Ni3Si4 (space group R-3m), (11-20) surface, 3.6 Å film by GGA-PBEsol → WF 4.8 eV